Computed values

Q: What does r2SCAN+SOC give for MgZr6N (P-1)?
A: The average DOS within approximately ±0.4 eV of the Fermi level is 0.878 states/eV per atom.

Q: What does r2SCAN+rVV10 give for Pt at the Cu position (PtCu) in La2Ni3CuAs4 (P-4m2, #115) (1 in 4) (remark: doubtful: it includes the strain energy of another functional's geometry)?
A: The substitutional energy is -0.44 eV.

Q: What does DFT-HSE06 give for a neutral Te-site vacancy (VTe) (next to 6 Sb) in AgSbTe2 (silver antimony ditelluride) (P-3m1, #164) (36-atom cell, from the pure elements) (remark: doubtful: it includes the strain energy of another functional's geometry)?
A: The ΔEf is -1.00 eV.

Q: What does HSE03 give for Sb at the Sn position (SbSn) in Ni10Sn3 (P6_3/m, #176) (1 in 6)?
A: The average DOS within approximately ±0.4 eV of the Fermi level is 0.689 states/eV per atom.

Q: What does DFT-PBEsol give for Zr2S3 (R-3, #148)?
A: The ΔEf is -1.69 eV/atom.

Task: estimate the DFT-PBEsol result for In at the Sn position (InSn) (9-fold site) in Sr3Ga2Sn3 (P2_1/m, #11) (1 in 12).
Answer: substitutional energy 0.38 eV

Q: What does vdW-DF2 give for Cl at the Br position (ClBr) (site 2 of 2) in Cs2TaSBr5 (I4mm, #107) (1 in 20) (remark: doubtful: it includes the strain energy of another functional's geometry)?
A: The substitutional energy is -0.46 eV.

Task: estimate the DFT-PBEsol result for Cd at the Sn position (CdSn) (next to 3 Au and 1 Sb) in Au2Sn2Sb (Cmc2_1, #36) (1 in 12).
Answer: substitutional energy 0.04 eV

Q: What does rVV10 give for Ca2MnBr6 (C2/m)?
A: The theoretical bandgap energy is 1.78 eV.

Task: estimate the r2SCAN+SOC result for a neutral Ba-site vacancy (VBa) in BaRhAl6 (P4/mmm, #123) (32-atom cell, from the pure elements) (remark: doubtful).
Answer: ΔEf 3.19 eV

Task: estimate the PET-OMat-S (machine-learned potential) result for a neutral In-site vacancy (VIn) (site 1 of 2) in ordered Sc0.2In0.4Al0.4N (Cm, #8) (30-atom cell, from the pure elements).
Answer: ΔEf 3.42 eV

Q: What does DFT-PBEsol give for Sr4Ag (I4/m, #87)?
A: The average DOS within approximately ±0.2 eV of the Fermi level is 1.255 states/eV per atom, the C11 is 20.61 GPa, the C12 is 14.98 GPa, the C13 is 10.07 GPa, the C33 is 31.57 GPa and the C44 is 6.48 GPa.

Task: estimate the EAM (force field) result for Fe7Co5Ni2 (P4/mmm, #123).
Answer: B0 168 GPa

Q: What does DFT-r2SCAN give for the (11-20) surface of InGa2BAs4 (R3m) (7.8 Å film)?
A: The E_surf is 0.42 J m-2.

Task: estimate the SOGGA result for a MgNi3(0001) slab (P6_3/mmc, #194) (6.2 Å film) (remark: doubtful).
Answer: magnetic moment per atom 0.36 μ_B/atom

Task: estimate the optB86b-vdW result for TiPt3Te8 (P-3m1, #164).
Answer: average DOS within approximately ±0.4 eV of the Fermi level 0.512 states/eV per atom